Computed values

At the r2SCAN+D3(BJ) level, KRbLi2Cd2O4 in Cm (remark: doubtful: it includes the strain energy of another functional's geometry) shows an energy of mixing from RbLiCdO2 and KLiCdO2 in the P3m1 structure of 4.811 meV/atom.